Computed values

[LDA] In2S3 (R-3c), (0001) surface, 5.8 Å film: average distance from each atom to its closest neighbor = 2.428 angstrom, distance between the top and bottom atomic planes of the slab = 3.158 angstrom, shortest interatomic distance d_min = 2.384 angstrom
[LDA] vanadium(IV) oxide(R), (1 0 0)-oriented surface, 11.3 Å film: average distance from each atom to its closest neighbor = 1.827 angstrom, distance between the top and bottom atomic planes of the slab = 11.03 angstrom, shortest interatomic distance d_min = 1.736 angstrom
[PBE] orthorhombic TiMo (Cmmm, orthorhombic), (1 0 0)-oriented surface, 6.4 Å film: average distance from each atom to its closest neighbor = 2.586 angstrom, distance between the top and bottom atomic planes of the slab = 4.677 angstrom, shortest interatomic distance d_min = 2.581 angstrom
[r²SCAN] TiO2-II (Pbcn), (010) surface, 8.4 Å film: average distance from each atom to its closest neighbor = 1.843 angstrom, distance between the top and bottom atomic planes of the slab = 7.070 angstrom, shortest interatomic distance d_min = 1.804 angstrom
[PBE] trigonal BaMg2P2 (P-3m1, trigonal), (11-20)-oriented surface, 8.8 Å film: average distance from each atom to its closest neighbor = 2.681 angstrom, distance between the top and bottom atomic planes of the slab = 6.634 angstrom, shortest interatomic distance d_min = 2.524 angstrom
[PBE+D3(BJ)] MoReS4 (C2/m), sheet, 2 layers: average distance from each atom to its closest neighbor = 2.387 angstrom, separation of the outermost nuclei along the surface normal = 9.321 angstrom, mean interlayer distance = 6.035 angstrom
[PBE] monoclinic Sb2SeTe2 (Cm, monoclinic), (0 1 0)-oriented surface, 6.3 Å film: average distance from each atom to its closest neighbor = 2.782 angstrom, distance between the top and bottom atomic planes of the slab = 4.410 angstrom, shortest interatomic distance d_min = 2.530 angstrom
[PBE] hexagonal cupric selenide (CuSe) (P6_3/mmc, hexagonal), (10-10)-oriented surface, 13.4 Å film: average distance from each atom to its closest neighbor = 2.561 angstrom, distance between the top and bottom atomic planes of the slab = 12.36 angstrom, shortest interatomic distance d_min = 2.527 angstrom
[PBE] β-tritin tetranitride, (0001)-oriented surface, 5.2 Å film: average distance from each atom to its closest neighbor = 2.024 angstrom, distance between the top and bottom atomic planes of the slab = 4.683 angstrom, shortest interatomic distance d_min = 1.958 angstrom
[PBE] cuprite (red copper oxide), (1 1 1)-oriented surface, 10.0 Å film: average distance from each atom to its closest neighbor = 1.858 angstrom, distance between the top and bottom atomic planes of the slab = 8.840 angstrom, shortest interatomic distance d_min = 1.831 angstrom
[r²SCAN] Mg2SnS3 (P-3m1), (10-10) surface, 9.8 Å film: average distance from each atom to its closest neighbor = 2.484 angstrom, distance between the top and bottom atomic planes of the slab = 8.995 angstrom, shortest interatomic distance d_min = 2.309 angstrom
[PBEsol] MoFeP (Pnma), (010) surface, 3.6 Å film (remark: doubtful): average distance from each atom to its closest neighbor = 2.326 angstrom, distance between the top and bottom atomic planes of the slab = 2.456 angstrom, shortest interatomic distance d_min = 2.303 angstrom
[PBEsol] orthorhombic Mg2ZnO3 (Immm, orthorhombic), (0 1 0)-oriented surface, 8.5 Å film: average distance from each atom to its closest neighbor = 2.098 angstrom, distance between the top and bottom atomic planes of the slab = 6.453 angstrom, shortest interatomic distance d_min = 2.073 angstrom
[PBE] C16 Zr2Ni (I4/mcm), (101) surface, 4.1 Å film: average distance from each atom to its closest neighbor = 2.521 angstrom, distance between the top and bottom atomic planes of the slab = 2.446 angstrom, shortest interatomic distance d_min = 2.447 angstrom
[PBEsol] orthorhombic FeGeSi (Ima2, orthorhombic), (0 1 0)-oriented surface, 5.7 Å film: average distance from each atom to its closest neighbor = 2.292 angstrom, distance between the top and bottom atomic planes of the slab = 4.650 angstrom, shortest interatomic distance d_min = 2.244 angstrom
[r²SCAN] MnZn4Se5 (R3m), (11-20) surface, 8.2 Å film: average distance from each atom to its closest neighbor = 2.411 angstrom, distance between the top and bottom atomic planes of the slab = 6.643 angstrom, shortest interatomic distance d_min = 2.382 angstrom
[PBEsol] monoclinic Ir2SbAsS2 (P2_1, monoclinic), (0 0 1)-oriented surface, 17.7 Å film: average distance from each atom to its closest neighbor = 2.373 angstrom, distance between the top and bottom atomic planes of the slab = 16.48 angstrom, shortest interatomic distance d_min = 2.227 angstrom
[r²SCAN] CdO (Fm-3m), (001) surface, 18.8 Å film: average distance from each atom to its closest neighbor = 2.348 angstrom, distance between the top and bottom atomic planes of the slab = 16.47 angstrom, shortest interatomic distance d_min = 2.337 angstrom
[PBEsol] tetragonal ScAlN2 (P4/mmm, tetragonal), (1 1 0)-oriented surface, 6.4 Å film: average distance from each atom to its closest neighbor = 2.063 angstrom, distance between the top and bottom atomic planes of the slab = 4.386 angstrom, shortest interatomic distance d_min = 1.952 angstrom
[PBEsol] CuPt-ordered InAlP2, (11-20)-oriented surface, 4.0 Å film: average distance from each atom to its closest neighbor = 2.351 angstrom, distance between the top and bottom atomic planes of the slab = 2.634 angstrom, shortest interatomic distance d_min = 2.298 angstrom
[PBEsol] zinc tin trioxide (ZnSnO3), thin (001)-oriented layer, about 12 Å thick, with Se for the outermost O: average distance from each atom to its closest neighbor = 2.029 angstrom, separation of the outermost nuclei along the surface normal = 11.73 angstrom, substituent–host NN distance in the slab = 2.582 angstrom
[r²SCAN] NiCu2 (Immm), (010) surface, 10.6 Å film: average distance from each atom to its closest neighbor = 2.464 angstrom, distance between the top and bottom atomic planes of the slab = 8.786 angstrom, shortest interatomic distance d_min = 2.452 angstrom
[PBEsol] O3-LiMoO2, (11-20)-oriented surface, 5.5 Å film: average distance from each atom to its closest neighbor = 1.957 angstrom, distance between the top and bottom atomic planes of the slab = 4.194 angstrom, shortest interatomic distance d_min = 1.896 angstrom
[PBEsol] monoclinic CoNiSi2 (P2_1, monoclinic), (1 0 0)-oriented surface, 13.2 Å film: average distance from each atom to its closest neighbor = 2.263 angstrom, distance between the top and bottom atomic planes of the slab = 12.37 angstrom, shortest interatomic distance d_min = 2.191 angstrom